Computed values

Calculations on TiZrTaSe6 [P3m1] (+0.75% biaxial strain in the (0001) plane) with r²SCAN+rVV10 yield an a of 3.636 Å, a unit-cell parameter c of 18.41 Å, a volumetric mass density of 6.251 g/cm³, an average nearest-neighbor distance of 2.618 Å, a minimum first-shell distance around Se of 2.569 Å and a distance from selenium to the furthest atom in its first coordination sphere of 2.664 Å.

With PET-OMat-S (machine-learned potential), we obtain for ZrTiSi [P-62m] a lowest q = 0 optical phonon frequency ν_opt (minus sign if imaginary) of 149.6 cm-1.

With PET-OMat-S (machine-learned potential), we obtain for MgZnCd3Te5 [P1] a ΔE_f of -0.55 eV atom⁻¹.

With MACE-MPA-0 (machine-learned potential), we obtain for K2ZrRuO6 [Amm2] a K_0 of 50 GPa.

With LDA, we obtain for Cs2TeCl4I2 [I4/mmm] (at 1.5 GPa) a volume per atom of 31.2 A^3/atom.

Calculations on Ag2SnSeSTe [Cc] with r²SCAN yield a conduction-band effective mass of 0.07 m_0.

Calculations on ZrW2MoSi8 [Pmmm] with r²SCAN yield a resistivity ρ at 300 K of 17.9 μΩ·cm.

Calculations on BaPdO3 [P63mc] with r²SCAN yield a C44 of 9.36 GPa, a highest Gamma-point phonon wavenumber of the calculated cell of 605.0 cm-1, a Poisson's ratio (Voigt–Reuss–Hill average) of 0.331, a polycrystalline longitudinal sound velocity of 4.051 km s⁻¹, a transverse wave speed c_T in a polycrystalline solid of 2.037 km s⁻¹ and a θ_D from the mean sound velocity of 275.2 K.

With r²SCAN, we obtain for Ag2ZnPbS4 [I-4] (-1.5% biaxial strain in the (001) plane) a ΔE vs. the undeformed cell of 1.597 meV per atom and an avg. in-plane stress (+ = tension) of -0.733 GPa.

Calculations on monoclinic cobalt diarsenide (-0.5% uniaxial strain along [010]) with LC-ωPBE yield a theoretical lowest direct band-gap energy E_dir of 3.894 eV. As measured, unstrained CoAs2 (P21/c) has a band gap of 0.35 eV (thermal gap, approximate).

Calculations on Gd2La2ON3 [Pm] with GGA-PBEsol yield a ΔE_f of -1.95 eV atom⁻¹.

With PET-OMAD-S (machine-learned potential), we obtain for BeHg4S4Te [R3m] a volume per atom of 24.5 A^3/atom.

With r²SCAN, we obtain for B2NAs [P-4m2] (+0.8% uniaxial strain along [001]) (remark: without LO-TO splitting) an ω_max(Γ) of 859 cm-1.

Calculations on Ca2Ag3Au3Ga4 [Imm2] with HSE06 yield a ΔE_f of -0.39 eV atom⁻¹.

With HSE06, we obtain for CsPN2 [Fd-3m] a volumetric mass density of 5.825 g/cm³, an average nearest-neighbor distance of 2.020 Å, an a of 7.592 Å and a P-site bond length averaged over the 4 nearest neighbours of 1.644 Å.

With r²SCAN+D3(BJ), we obtain for lithium orthothiophosphate [I-42m] a volume per atom of 19.0 A^3/atom.

With HSE06, we obtain for L21 TiCu2Al a lowest q = 0 optical phonon frequency ν_opt (minus sign if imaginary) of 146.3 cm-1.

With r²SCAN, we obtain for In2CCl2 [P-3m1] a volume per atom of 20.3 A^3/atom.

With GGA-PBEsol, we obtain for Ti4AuZn [P4/mmm] a ΔE_f of -0.27 eV atom⁻¹.

With GGA-PBEsol, we obtain for CrIrTe [Cmcm] (+1.2% shear strain between [010] and [001]) a DOS within ~0.2 eV of E_F of 0.403 states/eV per atom.

With r²SCAN+SOC, we obtain for ScLaZnIn [F-43m] a volume per atom of 25.0 A^3/atom.

With r²SCAN+SOC, we obtain for trirutile-type MgBi2O6 (-1% biaxial strain in the (001) plane) a ΔE vs. the undeformed cell of 1.785 meV per atom and an avg. in-plane stress (+ = tension) of -2.270 GPa.

With GGA-PBEsol, we obtain for Mg6SO3Se2 [P1] a volume per atom of 17.2 A^3/atom.

Calculations on Sc2InAlN4 [Cm] with PET-OMat-S (machine-learned potential) (remark: without LO-TO splitting) yield an ω_max(Γ) of 627 cm-1.

Calculations on SnFe2I6 [C2/m] with rVV10 (remark: doubtful: the run may have ended in a false, metastable or unconverged electronic or spin state; without LO-TO splitting) yield an ω_max(Γ) of 163 cm-1.

With r²SCAN+rVV10, we obtain for GeZr2S3Se3 [P3m1] (remark: without LO-TO splitting) an ω_max(Γ) of 343 cm-1.

With GGA-PBEsol, we obtain for In3AlAs3Sb [R3m] a ΔE_f of -0.16 eV atom⁻¹.

Calculations on Na2TeF6 [P-31m] with GGA-PBEsol yield a conduction-band effective mass of 1.20 m_0.

Calculations on Mg5S4Te [I-4m2] (-2% biaxial strain in the (001) plane) with r²SCAN yield a volume per atom of 24.3 A^3/atom.

Calculations on MoCu2 [I4/mmm] (on the lattice of NbCu2) with r²SCAN yield an average nearest-neighbor distance of 2.611 Å and a Mo-site bond length averaged over the 12 nearest neighbours of 2.725 Å.

With HSE06, we obtain for PdNi2InSb [P3m1] (at 7.5 GPa) a volume per atom of 15.5 A^3/atom.

With LDA, we obtain for YPb2SbO6 [C2/m] (+4.5% shear strain between [001] and [010]) a theoretical lowest direct band-gap energy E_dir of 2.329 eV.